Computed values

LDA run on L12 Al3Ta finished: density of states within about 0.4 eV of the Fermi level = 0.566 states/eV per atom
LDA run on MoVS2Te2 (P-6m2), In substituting for Mo, 1 in 4 finished: density of states within about 0.4 eV of the Fermi level = 0.652 states/eV per atom, spin polarisation near the Fermi level = -6.83 %, net spin moment of the cell = 3.081 μB, largest spin moment on one atom = 0.845 μB